Computed values

Formula, System, Method, WBO(Ni–Cl), Smallest WBI between Ni and a coordinated water molecule, Greatest Ni–Ow Wiberg index among the water ligands
[NiCl(H2O)5]⁺ dissolved in water, "octahedral, triplet", ωB97M-V/SMD//B3LYP-D4 with no outer waters, 0.28, 0.14, 0.16